Within VASP (PBEsol with hybrid band edges), 10^18.1 cm⁻³ Ga-doped germanium grown at a temperature of 575 °C (remark: in holes, at the solubility limit) is found to have a log10 of the doping limit in cm⁻³ of 20.36.
Within HSE06 defect energies in mass action, 4H-SiC, doped with 10^17.9 cm⁻³ Al, grown at 1750 °C with anion share 0.8 (remark: in holes, at the solubility limit) is found to have a log10 of the doping limit in cm⁻³ of 18.52.